Simulation summary

Sc3Zn4Si2 (P-62m) | DFT-PBEsol | DOS near E_F (about ±0.2 eV): 0.358 states/eV per atom | G_Hill: 77.96 GPa | aggregate Young's modulus Y (VRH): 187.4 GPa | C11: 193.8 GPa | C12: 49.77 GPa | C13: 67.17 GPa
strontium lanthanum ruthenium oxide Sr₂LaRuO₆ (P4/mmm) | DFT-PBEsol (remark: doubtful) | DOS near E_F (about ±0.2 eV): 0.321 states/eV per atom | electron spin polarization in an energy window around E_F: -3.13 %
intermetallic BaAuCu₂ (R-3m) | v2-sregTM | DOS near E_F (about ±0.2 eV): 0.525 states/eV per atom | ⟨v_F⟩: 4.761 10⁵ m/s
niobium tin carbide Nb₃SnC (Cmcm) | DFT-PBEsol | DOS near E_F (about ±0.2 eV): 0.637 states/eV per atom
Hf₄AlC₂As (P-6m2) | DFT (LDA) | DOS near E_F (about ±0.2 eV): 0.441 states/eV per atom
Hf₃Ti₃CoSeS (P-6) | HISS+SOC | DOS near E_F (about ±0.2 eV): 0.355 states/eV per atom
Hf₂ZrSe₄Te₂ (P-3m1), (0001)-plane biaxial strain: +1.5%, cell clamped out of plane | SCAN+rVV10 | DOS near E_F (about ±0.2 eV): 0.100 states/eV per atom | total energy per atom referenced to zero strain: 3.584 meV/atom | half-trace of the in-plane stress tensor (compression negative): 1.524 GPa
intermetallic ZrPt₂Cu (I4/mmm) | MS2 | DOS near E_F (about ±0.2 eV): 0.394 states/eV per atom | ⟨v_F⟩: 5.535 10⁵ m/s
intermetallic Mo₆NiGa (Pm-3) | PBEsol+SOC | DOS near E_F (about ±0.2 eV): 0.735 states/eV per atom
intermetallic VRh₃ (Pm-3m), ε_biax = +1.6% in the (111) plane | DFT-PBEsol | DOS near E_F (about ±0.2 eV): 0.614 states/eV per atom | ⟨v_F⟩: 4.739 10⁵ m/s | total energy per atom referenced to zero strain: 12.84 meV/atom | half-trace of the in-plane stress tensor (compression negative): 9.452 GPa
VTaSiC₃ (P3m1), uniaxial strain ε = +1% along [1-100] | DFT-PBEsol | DOS near E_F (about ±0.2 eV): 0.458 states/eV per atom | total energy per atom referenced to zero strain: 0.987 meV/atom | σ (uniaxial, tension positive): 2.808 GPa
infinite-layer SrCuO₂, uniaxial strain ε = -0.75% along [001] | rMS-RPBEl | DOS near E_F (about ±0.2 eV): 0.179 states/eV per atom | ⟨v_F⟩: 6.826 10⁵ m/s | total energy per atom referenced to zero strain: 0.485 meV/atom | σ (uniaxial, tension positive): -1.244 GPa
intermetallic TaAg₅ (C2/m) | DFT-PBEsol | DOS near E_F (about ±0.2 eV): 0.401 states/eV per atom | G_Hill: 46.00 GPa | aggregate Young's modulus Y (VRH): 124.5 GPa | VRH Poisson's ratio: 0.353 | polycrystalline longitudinal elastic wave velocity v_l: 4.114 km/s | aggregate shear-wave velocity V_S: 1.962 km/s
CuAuNiSn2 (P3m1) | TM | DOS near E_F (about ±0.2 eV): 0.297 states/eV per atom
intermetallic Ti₂Ni₂In (P4/mbm) | PBEsol+SOC | DOS near E_F (about ±0.2 eV): 0.659 states/eV per atom
sodium lithium nickel hydride Na₂LiNiH₆ (Fm-3m), pressurized to 9 GPa | DFT-PBEsol | DOS near E_F (about ±0.2 eV): 0.256 states/eV per atom
hafnium iridium iron boride HfIrFeB₂ (I-4m2) | MVS | DOS near E_F (about ±0.2 eV): 0.591 states/eV per atom
intermetallic TiNiCuAl (P-3m1), cell parameters taken from HfNiCuAl | DFT-HSE06 | DOS near E_F (about ±0.2 eV): 0.403 states/eV per atom
AuSi4Sb2 (C2/m), +2% biaxial strain in the (001) plane, other dimensions held | mBEEF | DOS near E_F (about ±0.2 eV): 0.338 states/eV per atom
UAg2Si2 (I4/mmm) | DFT-HSE06 | DOS near E_F (about ±0.2 eV): 0.244 states/eV per atom | electron spin polarization in an energy window around E_F: 26.06 % | maximum spin magnetic moment on a single atom: 2.656 μ_B
intermetallic Ti₅Pt₃ (P4/mmm) | MS-B86bl | DOS near E_F (about ±0.2 eV): 0.903 states/eV per atom
WMo₂Si₂C₅ (R3m) | DFT-r2SCAN | DOS near E_F (about ±0.2 eV): 0.441 states/eV per atom
intermetallic TiMo₃ (Fm-3m), ε_biax = +3% in the (111) plane | DFT (LDA) | DOS near E_F (about ±0.2 eV): 0.835 states/eV per atom | ⟨v_F⟩: 5.355 10⁵ m/s
intermetallic CdMnAu₂ (Fm-3m) | DFT-PBEsol | DOS near E_F (about ±0.2 eV): 0.450 states/eV per atom | ⟨v_F⟩: 8.055 10⁵ m/s | electron spin polarization in an energy window around E_F: -35.48 % | G_Hill: 20.48 GPa | aggregate Young's modulus Y (VRH): 58.29 GPa | C11: 128.8 GPa
tantalum molybdenum carbide Ta₂Mo₄C₃ (C2/m), C2/m-ordered, unlike-pair fraction 39% | DFT-r2SCAN | DOS near E_F (about ±0.2 eV): 0.425 states/eV per atom | total energy with respect to the C2/m configuration with 50% unlike-atom pairs: 1.070 meV/atom
intermetallic RhCo₂Ni₂Al₅ (P4/mmm) | HISS | DOS near E_F (about ±0.2 eV): 0.170 states/eV per atom | G_Hill: 132.9 GPa | aggregate Young's modulus Y (VRH): 327.0 GPa | C11: 355.7 GPa | C12: 122.0 GPa | C13: 130.2 GPa
intermetallic Fe₂Pd₃Pt₂Ni (Amm2), uniaxial strain ε = -3% along [010] | DFT-r2SCAN | DOS near E_F (about ±0.2 eV): 0.800 states/eV per atom | electron spin polarization in an energy window around E_F: -51.74 % | maximum spin magnetic moment on a single atom: 3.220 μ_B | σ (uniaxial, tension positive): -9.053 GPa
intermetallic Mo₈Cr (I4/mmm), ε_biax = -2% in the (001) plane | DFT-HSE06 | DOS near E_F (about ±0.2 eV): 0.436 states/eV per atom
intermetallic Ba₄Fe (Pm-3m) | DFT (LDA) | DOS near E_F (about ±0.2 eV): 1.505 states/eV per atom | electron spin polarization in an energy window around E_F: -42.35 % | maximum spin magnetic moment on a single atom: 2.435 μ_B
PtPdAuGa (P4mm) | HSEsol | DOS near E_F (about ±0.2 eV): 0.225 states/eV per atom | ⟨v_F⟩: 10.47 10⁵ m/s
intermetallic Ti₃Ru₅ (P4/mmm) | vdW-DF-cx | DOS near E_F (about ±0.2 eV): 0.878 states/eV per atom
Cu2ZnSi2 (C2/m) | DFT-PBEsol | DOS near E_F (about ±0.2 eV): 0.286 states/eV per atom